First-principles data

A defect pair of the vacancy and substitutional N in Si (minimum-energy geometry along the jump path) was studied in DD-r2SCAN (remark: the same calculation in r2SCAN missed its lab check), where its lowest principal value of the elastic dipole (positive if it expands the crystal) (charge 0) equals -37.1 eV, its middle principal value of the elastic dipole (positive if it expands the crystal) (charge 0) equals -20.8 eV and its highest principal value of the elastic dipole (positive if it expands the crystal) (charge 0) equals -3.0 eV.
A substitutional Si impurity at the La site in hexagonal La2O3 (charge-state-specific ground-state geometry) was studied in DD-r2SCAN (remark: not checked against measurements), where its lowest principal value of the elastic dipole (positive if it expands the crystal) (charge +1, Fermi level at the valence band top) equals -11.7 eV, its middle principal value of the elastic dipole (positive if it expands the crystal) (charge +1, Fermi level at the valence band top) equals -11.7 eV and its highest principal value of the elastic dipole (positive if it expands the crystal) (charge +1, Fermi level at the valence band top) equals 3.9 eV.
A defect pair of a Ga monovacancy and a substitutional B impurity at the Ga site in beta-Ga2O3 (minimum-energy geometry along the jump path) was studied in DFT-HSE06 (remark: a rival form or path lies close; not checked against measurements), where its lowest principal value of the elastic dipole (positive if it expands the crystal) (charge -3, Fermi level at the valence band top) equals -6.5 eV, its middle principal value of the elastic dipole (positive if it expands the crystal) (charge -3, Fermi level at the valence band top) equals 1.1 eV and its highest principal value of the elastic dipole (positive if it expands the crystal) (charge -3, Fermi level at the valence band top) equals 12.0 eV.
Cu on Zn's site next to F on O's site in wurtzite ZnO (P63mc) (in its lowest form at each charge) was studied in DFT-HSE06 (remark: not checked against measurements), where its lowest principal value of the elastic dipole (positive if it expands the crystal) (charge 0) equals 3.7 eV, its middle principal value of the elastic dipole (positive if it expands the crystal) (charge 0) equals 6.1 eV and its highest principal value of the elastic dipole (positive if it expands the crystal) (charge 0) equals 6.2 eV.
Interstitial S in 4H-SiC (P63mc) (in the lowest form on its migration path) was studied in DFT-PBEsol (remark: a rival form or path lies close; not checked against measurements), where its lowest principal value of the elastic dipole (positive if it expands the crystal) (charge 0) equals 10.8 eV, its middle principal value of the elastic dipole (positive if it expands the crystal) (charge 0) equals 21.3 eV and its highest principal value of the elastic dipole (positive if it expands the crystal) (charge 0) equals 40.8 eV.
Within DFT-r2SCAN, a defect pair of an O monovacancy and a substitutional Cl impurity at the O site in monoclinic ZrO2 (charge-state-specific ground-state geometry) (remark: not checked against measurements) is found to have a lowest principal value of the elastic dipole (positive if it expands the crystal) (charge +3, Fermi level at the valence band top) of 7.3 eV, a middle principal value of the elastic dipole (positive if it expands the crystal) (charge +3, Fermi level at the valence band top) of 11.1 eV and a highest principal value of the elastic dipole (positive if it expands the crystal) (charge +3, Fermi level at the valence band top) of 16.9 eV.
A substitutional Sn impurity at the Hf site in hafnon (HfSiO4) (charge-state-specific ground-state geometry) was studied in HSEsol (remark: the supercell may bias an open shell's anisotropy; not checked against measurements), where its lowest principal value of the elastic dipole (positive if it expands the crystal) (charge +1, Fermi level at the valence band top) equals -3.0 eV, its middle principal value of the elastic dipole (positive if it expands the crystal) (charge +1, Fermi level at the valence band top) equals -0.6 eV and its highest principal value of the elastic dipole (positive if it expands the crystal) (charge +1, Fermi level at the valence band top) equals 4.1 eV.
The Zr interstitial in polar orthorhombic HfO2 (Pca21) (minimum-energy geometry along the jump path) was studied in DFT-HSE06 (remark: depends on the cell's size; a rival form or path lies close; not checked against measurements), where its lowest principal value of the elastic dipole (positive if it expands the crystal) (charge +4, Fermi level at the valence band top) equals 29.9 eV, its middle principal value of the elastic dipole (positive if it expands the crystal) (charge +4, Fermi level at the valence band top) equals 39.5 eV and its highest principal value of the elastic dipole (positive if it expands the crystal) (charge +4, Fermi level at the valence band top) equals 57.3 eV.
A substitutional Mn impurity at the Al site in AlN (charge-state-specific ground-state geometry) was studied in DD-r2SCAN (remark: not checked against measurements), where its lowest principal value of the elastic dipole (positive if it expands the crystal) (charge +1, Fermi level at the valence band top) equals -3.3 eV, its middle principal value of the elastic dipole (positive if it expands the crystal) (charge +1, Fermi level at the valence band top) equals 2.4 eV and its highest principal value of the elastic dipole (positive if it expands the crystal) (charge +1, Fermi level at the valence band top) equals 4.1 eV.
Within DFT-HSE06, a substitutional Cu impurity at the Hf site in monoclinic HfZrO4 (Pc) (atomically ordered alloy, global-minimum geometry for each charge state q) (remark: the supercell may bias an open shell's anisotropy; not checked against measurements) is found to have a lowest principal value of the elastic dipole (positive if it expands the crystal) (charge -1, Fermi level at the valence band top) of -5.3 eV, a middle principal value of the elastic dipole (positive if it expands the crystal) (charge -1, Fermi level at the valence band top) of -2.8 eV and a highest principal value of the elastic dipole (positive if it expands the crystal) (charge -1, Fermi level at the valence band top) of 3.1 eV.
Within DD-r2SCAN, a defect pair of interstitial O and the H interstitial in monoclinic InGaZnO4 (P2/m) (cation-ordered structure, lowest-energy configuration for each charge state) (remark: the pair may not be bound; the supercell may bias an open shell's anisotropy; not checked against measurements) is found to have a lowest principal value of the elastic dipole (positive if it expands the crystal) (charge +2, Fermi level at the valence band top) of 11.0 eV, a middle principal value of the elastic dipole (positive if it expands the crystal) (charge +2, Fermi level at the valence band top) of 15.1 eV and a highest principal value of the elastic dipole (positive if it expands the crystal) (charge +2, Fermi level at the valence band top) of 38.5 eV.
Within RPBE, Ge on Si's site in MnP-type NiSi (Pnma) (remark: not checked against measurements) is found to have a lowest principal value of the elastic dipole (positive if it expands the crystal) of 3.0 eV, a middle principal value of the elastic dipole (positive if it expands the crystal) of 3.1 eV and a highest principal value of the elastic dipole (positive if it expands the crystal) of 3.3 eV.
Interstitial O in bixbyite In2O3 (charge-state-specific ground-state geometry) was studied in DFT-r2SCAN (remark: the supercell may bias an open shell's anisotropy; not checked against measurements), where its lowest principal value of the elastic dipole (positive if it expands the crystal) (charge +1, Fermi level at the valence band top) equals 6.9 eV, its middle principal value of the elastic dipole (positive if it expands the crystal) (charge +1, Fermi level at the valence band top) equals 8.8 eV and its highest principal value of the elastic dipole (positive if it expands the crystal) (charge +1, Fermi level at the valence band top) equals 13.9 eV.
A substitutional Al impurity at the Si site in orthorhombic Si2N2O (Cmc21) (charge-state-specific ground-state geometry) was studied in DFT-r2SCAN (remark: not checked against measurements), where its lowest principal value of the elastic dipole (positive if it expands the crystal) (charge -1, Fermi level at the valence band top) equals 5.8 eV, its middle principal value of the elastic dipole (positive if it expands the crystal) (charge -1, Fermi level at the valence band top) equals 8.2 eV and its highest principal value of the elastic dipole (positive if it expands the crystal) (charge -1, Fermi level at the valence band top) equals 9.8 eV.
A defect pair of an O monovacancy and a substitutional Ge impurity at the Al site in α-Al2O3 (R-3c) (charge-state-specific ground-state geometry) was studied in DFT-r2SCAN (remark: not checked against measurements), where its lowest principal value of the elastic dipole (positive if it expands the crystal) (charge +1, Fermi level at the valence band top) equals -4.3 eV, its middle principal value of the elastic dipole (positive if it expands the crystal) (charge +1, Fermi level at the valence band top) equals 3.1 eV and its highest principal value of the elastic dipole (positive if it expands the crystal) (charge +1, Fermi level at the valence band top) equals 7.9 eV.
Within DFT-PBEsol, a defect pair of a Ga monovacancy and a substitutional Sn impurity at the Ga site in GaAs (minimum-energy geometry along the jump path) (remark: a rival form or path lies close; the same calculation in r2SCAN missed its lab check) is found to have a lowest principal value of the elastic dipole (positive if it expands the crystal) (charge -2, Fermi level at the valence band top) of -5.2 eV, a middle principal value of the elastic dipole (positive if it expands the crystal) (charge -2, Fermi level at the valence band top) of -4.3 eV and a highest principal value of the elastic dipole (positive if it expands the crystal) (charge -2, Fermi level at the valence band top) of -3.9 eV.
Within DFT-r2SCAN, the H interstitial in rutile GeO2 (P42/mnm) (charge-state-specific ground-state geometry) (remark: not checked against measurements) is found to have a lowest principal value of the elastic dipole (positive if it expands the crystal) (charge +1, Fermi level at the valence band top) of -1.6 eV, a middle principal value of the elastic dipole (positive if it expands the crystal) (charge +1, Fermi level at the valence band top) of 4.1 eV and a highest principal value of the elastic dipole (positive if it expands the crystal) (charge +1, Fermi level at the valence band top) of 11.2 eV.
A substitutional Au impurity at the Ga site in GaN (charge-state-specific ground-state geometry) was studied in DD-r2SCAN (remark: not checked against measurements), where its lowest principal value of the elastic dipole (positive if it expands the crystal) (charge +1, Fermi level at the valence band top) equals 9.1 eV, its middle principal value of the elastic dipole (positive if it expands the crystal) (charge +1, Fermi level at the valence band top) equals 11.0 eV and its highest principal value of the elastic dipole (positive if it expands the crystal) (charge +1, Fermi level at the valence band top) equals 11.0 eV.
The F interstitial in zinc-blende SiGe (F-43m) (atomically ordered alloy, global-minimum geometry for each charge state q) was studied in DFT-HSE06 (remark: the same atoms are lower as another defect; not checked against measurements), where its lowest principal value of the elastic dipole (positive if it expands the crystal) (charge +1, Fermi level at the valence band top) equals 4.3 eV, its middle principal value of the elastic dipole (positive if it expands the crystal) (charge +1, Fermi level at the valence band top) equals 4.3 eV and its highest principal value of the elastic dipole (positive if it expands the crystal) (charge +1, Fermi level at the valence band top) equals 17.2 eV.
A defect pair of the vacancy and substitutional Cu in Pt (minimum-energy geometry along the jump path) was studied in DFT-PBEsol (remark: a rival form or path lies close; this method missed its lab check), where its lowest principal value of the elastic dipole (positive if it expands the crystal) equals -17.9 eV, its middle principal value of the elastic dipole (positive if it expands the crystal) equals -17.7 eV and its highest principal value of the elastic dipole (positive if it expands the crystal) equals -17.7 eV.
Within DFT-r2SCAN, a defect pair of a substitutional N impurity at the O site and a substitutional F impurity at the O site in C-type Y2O3 (charge-state-specific ground-state geometry) (remark: the supercell may bias an open shell's anisotropy; not checked against measurements) is found to have a lowest principal value of the elastic dipole (positive if it expands the crystal) (charge +1, Fermi level at the valence band top) of 1.9 eV, a middle principal value of the elastic dipole (positive if it expands the crystal) (charge +1, Fermi level at the valence band top) of 3.6 eV and a highest principal value of the elastic dipole (positive if it expands the crystal) (charge +1, Fermi level at the valence band top) of 5.5 eV.
Zr on Ti's site next to a vacancy of Ti in alpha-Ti (P63/mmc) (in the lowest form on its migration path) was studied in RPBE (remark: a rival form or path lies close; the same calculation in PBEsol missed its lab check), where its lowest principal value of the elastic dipole (positive if it expands the crystal) equals -3.0 eV, its middle principal value of the elastic dipole (positive if it expands the crystal) equals -0.3 eV and its highest principal value of the elastic dipole (positive if it expands the crystal) equals 1.3 eV.
Within DFT-PBEsol, a substitutional P impurity at the Ti site in C54-TiSi2 (remark: not checked against measurements) is found to have a lowest principal value of the elastic dipole (positive if it expands the crystal) of -4.8 eV, a middle principal value of the elastic dipole (positive if it expands the crystal) of 7.3 eV and a highest principal value of the elastic dipole (positive if it expands the crystal) of 8.5 eV.
A substitutional Sc impurity at the Mg site in MgO (charge-state-specific ground-state geometry) was studied in DFT-r2SCAN (remark: the supercell may bias an open shell's anisotropy; not checked against measurements), where its lowest principal value of the elastic dipole (positive if it expands the crystal) (charge 0) equals 4.7 eV, its middle principal value of the elastic dipole (positive if it expands the crystal) (charge 0) equals 7.6 eV and its highest principal value of the elastic dipole (positive if it expands the crystal) (charge 0) equals 7.6 eV.
Within DD-r2SCAN, substitutional Mn in Ge (charge-state-specific ground-state geometry) is found to have a lowest principal value of the elastic dipole (positive if it expands the crystal) (charge -1, Fermi level at the valence band top) of -2.0 eV, a middle principal value of the elastic dipole (positive if it expands the crystal) (charge -1, Fermi level at the valence band top) of 4.2 eV and a highest principal value of the elastic dipole (positive if it expands the crystal) (charge -1, Fermi level at the valence band top) of 4.2 eV.
A substitutional Sc impurity at the Si site in beta-Si3N4 (charge-state-specific ground-state geometry) was studied in DFT-r2SCAN (remark: not checked against measurements), where its lowest principal value of the elastic dipole (positive if it expands the crystal) (charge -1, Fermi level at the valence band top) equals 13.3 eV, its middle principal value of the elastic dipole (positive if it expands the crystal) (charge -1, Fermi level at the valence band top) equals 20.8 eV and its highest principal value of the elastic dipole (positive if it expands the crystal) (charge -1, Fermi level at the valence band top) equals 24.1 eV.
Cu on C's site in C (Fd-3m) (in its lowest form at each charge) was studied in DFT-r2SCAN, where its lowest principal value of the elastic dipole (positive if it expands the crystal) (charge -2, Fermi level at the valence band top) equals 19.4 eV, its middle principal value of the elastic dipole (positive if it expands the crystal) (charge -2, Fermi level at the valence band top) equals 31.7 eV and its highest principal value of the elastic dipole (positive if it expands the crystal) (charge -2, Fermi level at the valence band top) equals 31.7 eV.
A defect pair of a B monovacancy and a substitutional O impurity at the N site in zinc-blende BN (charge-state-specific ground-state geometry) was studied in DFT-HSE06 (remark: not checked against measurements), where its lowest principal value of the elastic dipole (positive if it expands the crystal) (charge -2, Fermi level at the valence band top) equals 4.2 eV, its middle principal value of the elastic dipole (positive if it expands the crystal) (charge -2, Fermi level at the valence band top) equals 5.7 eV and its highest principal value of the elastic dipole (positive if it expands the crystal) (charge -2, Fermi level at the valence band top) equals 5.7 eV.
A substitutional Cu impurity at the Ti site in anatase (TiO2) (charge-state-specific ground-state geometry) was studied in DFT-r2SCAN (remark: the supercell may bias an open shell's anisotropy; not checked against measurements), where its lowest principal value of the elastic dipole (positive if it expands the crystal) (charge -2, Fermi level at the valence band top) equals 1.2 eV, its middle principal value of the elastic dipole (positive if it expands the crystal) (charge -2, Fermi level at the valence band top) equals 4.8 eV and its highest principal value of the elastic dipole (positive if it expands the crystal) (charge -2, Fermi level at the valence band top) equals 5.4 eV.
Within DFT-HSE06, the B interstitial in α-quartz SiO2 (P3221) (minimum-energy geometry along the jump path) (remark: a rival form or path lies close; not checked against measurements) is found to have a lowest principal value of the elastic dipole (positive if it expands the crystal) (charge +3, Fermi level at the valence band top) of -3.1 eV, a middle principal value of the elastic dipole (positive if it expands the crystal) (charge +3, Fermi level at the valence band top) of -2.4 eV and a highest principal value of the elastic dipole (positive if it expands the crystal) (charge +3, Fermi level at the valence band top) of -1.7 eV.
The Na interstitial in zircon (ZrSiO4) (minimum-energy geometry along the jump path) was studied in DFT-r2SCAN (remark: not checked against measurements), where its lowest principal value of the elastic dipole (positive if it expands the crystal) (charge +1, Fermi level at the valence band top) equals 3.3 eV, its middle principal value of the elastic dipole (positive if it expands the crystal) (charge +1, Fermi level at the valence band top) equals 10.6 eV and its highest principal value of the elastic dipole (positive if it expands the crystal) (charge +1, Fermi level at the valence band top) equals 16.7 eV.
Within DFT-r2SCAN, a substitutional Ga impurity at the Ta site in theta-TaN (remark: not checked against measurements) is found to have a lowest principal value of the elastic dipole (positive if it expands the crystal) of -1.0 eV, a middle principal value of the elastic dipole (positive if it expands the crystal) of -1.0 eV and a highest principal value of the elastic dipole (positive if it expands the crystal) of 4.7 eV.